Computed values

Formula & System & Method & Remark & Result \\
\hline
a-SiO$_2$ slab with 4.1 surface OH per nm² & bis(ethylbenzene)molybdenum adsorbed on a full inhibitor layer of bis(dimethylamino)dimethylsilane (bound by SiMe2(NMe2)2 + H* → SiC4H12N* + C2H7N; 2.1 per nm²), less one molecule per cell,, 1.45 nm² cell & transition-state theory on HSE06-D3(BJ)//r2SCAN+rVV10 & not checked against measurements; one patch of a glass that a learned potential made; the reference layer relaxed to a lower form; the slab has a lower form; with estimated vibrations & Arrhenius activation energy of molecular desorption (250 °C) 0.92 eV; log10 of the rate constant of molecular desorption in s⁻¹ (150 °C) 7.5; log10 of the rate constant of molecular desorption in s⁻¹ (250 °C) 9.6; log10 of the rate constant of molecular desorption in s⁻¹ (350 °C) 11.0 \\
bare Ru(0001) & bis(ethylcyclopentadienyl)ruthenium adsorbed on a full inhibitor layer of pyridine (bound by pyridine → pyridine*; 2.5 per nm²), less one molecule per cell,, 1.57 nm² cell & transition-state theory on optB88-vdW//r2SCAN+rVV10 & not checked against measurements; with estimated vibrations & Arrhenius activation energy of molecular desorption (250 °C) 1.24 eV; log10 of the rate constant of molecular desorption in s⁻¹ (150 °C) 3.5; log10 of the rate constant of molecular desorption in s⁻¹ (250 °C) 6.3; log10 of the rate constant of molecular desorption in s⁻¹ (350 °C) 8.2 \\
clean W(110) surface & MoCl5 adsorbed on a full inhibitor layer of 1-hexene (bound by BuCHCH2 → C6H11* + ½ H2; 3.4 per nm²), 1.48 nm² cell & transition-state theory on optB88-vdW//r2SCAN+rVV10 & not checked against measurements; it binds more strongly between the inhibitors; the adsorbed precursor is ionized, so this holds only at about one per cell; with estimated vibrations & Arrhenius activation energy of molecular desorption (400 °C) 1.99 eV; log10 of the rate constant of molecular desorption in s⁻¹ (250 °C) -2.3; log10 of the rate constant of molecular desorption in s⁻¹ (400 °C) 2.0; log10 of the rate constant of molecular desorption in s⁻¹ (550 °C) 4.7 \\
a-Al$_2$O$_3$ slab with 7.2 surface OH per nm² & MoO2Cl2 adsorbed on a full inhibitor layer of CF3C2H4SH (bound by CF3C2H4SH + OH* → C3H4SF3* + H2O; 2.7 per nm²), less one molecule per cell,, 1.11 nm² cell & transition-state theory on r2SCAN+rVV10 & not checked against measurements; one patch of a glass that a learned potential made; the slab has a lower form; with estimated vibrations & Arrhenius activation energy of molecular desorption (400 °C) 1.24 eV; log10 of the prefactor of molecular desorption in s⁻¹ (400 °C) 17.3; log10 of the rate constant of molecular desorption in s⁻¹ (250 °C) 5.4; log10 of the rate constant of molecular desorption in s⁻¹ (400 °C) 8.0; log10 of the rate constant of molecular desorption in s⁻¹ (550 °C) 9.7 \\